Compound  Space group  Case  Functional  Remark  Distance from I to Ge (the 4 nearest Ge) [Å]
diamond-cubic germanium  Fd-3m  point defect I_Ge, q = +1  PBEsol  rough, as its electronic state depends on the k-points  2.86